Calculated properties

According to LDA, YNi₂Cu₄ (I4/mmm) (remark: doubtful: it includes the strain energy of another functional's geometry) has a heat of formation of -0.16 eV atom⁻¹.
At the PBEsol level, La₄YIn₅(110) (P4/mmm) (8.1 Å thick film) shows a calculated bandgap of 0.00 eV.
According to PBEsol, Sc₂WBiO₈(010) (Cmmm) (6.9 Å thick film) has a density of states N(E) averaged over approximately EF ± 0.2 eV of 0.134 states/eV per atom.
At the r2SCAN level, HfZrCN(11-20) (P3m1) (6.4 Å thick film) shows a surface formation energy of 2.89 J/m^2.
According to HSE06, MgIrP(100) (Pnma) (6.4 Å thick film) has an electron work function of 4.33 eV.
At the PBEsol level, Ta₄Nb₅Rh(110) (P4/mmm) (9.2 Å thick film) shows a surface formation energy of 2.49 J/m^2.
According to PBEsol, La₄Ir₄Zn₃Pd (P2/m) has a density of states N(E) averaged over approximately EF ± 0.4 eV of 0.585 states/eV per atom, a Voigt–Reuss–Hill shear modulus of 40.22 GPa, an aggregate Young's modulus Y (VRH) of 109.6 GPa, a highest zone-center phonon frequency of the computed cell of 245.8 cm^-1, an excess enthalpy over a mechanical mixture of Imma LaIrPd and Imma LaIrZn of -31.21 meV per atom and a Poisson's ratio (Voigt–Reuss–Hill average) of 0.363.
According to r2SCAN, Au₃Sn₂Sb(100) (C2/c) (10.2 Å thick film) has a calculated bandgap of 0.00 eV.
According to HSE06, a neutral Pt monovacancy (4-fold site) in CaPt₂AlSi (P4/nmm) (30-atom host supercell) has a density of states N(E) averaged over approximately EF ± 0.4 eV of 0.412 states/eV per atom.
At the HSE06+D3 level, an ultrathin sheet of Bi₂Sb₄STe₈ (Cm) (number of layers: 2) shows a calculated bandgap of 0.80 eV.
At the r2SCAN level, ZrFe₄SiGe (Cmmm) (remark: doubtful) shows a heat of formation of -0.31 eV atom⁻¹.
According to HSE06, In₃AsS₃(010) (Cm) (6.1 Å thick film) has a mean nearest-neighbour distance of 2.428 angstrom, a slab thickness d between the centres of the outermost atoms of 6.546 angstrom and a closest atom–atom distance of 2.360 angstrom.